| compound | space group | system | theory | largest principal refractive index at 1310 nm |
|---|---|---|---|---|
| YSb3Se6 | P21/c | gap: HSE06, wavelength: 1310, height: 262 | r²SCAN with the gap of HSE06, with independent particles | 3.29 |